Computed values

Crystal & Functional & Remark & Dissociation energy D_0 [eV] \\
\hline
formation of TiHF$_2$⁺ by gas-phase elimination of atomic H from the rearranged molecular ion TiH$_2$F$_2$⁺ & ωB97M-V//ωB97X-D3(BJ) & not checked against measurements & 3.31 \\